compound, space group, theory, RPA–DFT formation energy discrepancy [eV/atom]
CaSiN2, I-42d, derived from VASP (r2SCAN) and from the RPA on formation and cohesion (on r2SCAN's orbitals), 0.10
Zr2(CN2)N2, P2_1/c, derived from our DFT code (r2SCAN) and from the RPA on formation and cohesion (on r2SCAN's orbitals), 0.17